palladium silicide (space group P-62m, hexagonal), Co diffusion by exchange with a vacancy, substitutional on the Pd site, paired with V_Pd
functional: RPBE on r2SCAN geometries
remark: the same calculation in r2SCAN missed its lab check; a lower path may be missing
activation energy of diffusion at a fixed vacancy concentration: 1.35 eV

molybdenum phosphide (space group P-6m2, hexagonal), Ni diffusion by exchange with a vacancy, substitutional on the Mo site, paired with V_Mo
functional: optB86b-vdW on r2SCAN geometries
remark: the same calculation in r2SCAN missed its lab check
activation energy of diffusion at a fixed vacancy concentration: 3.57 eV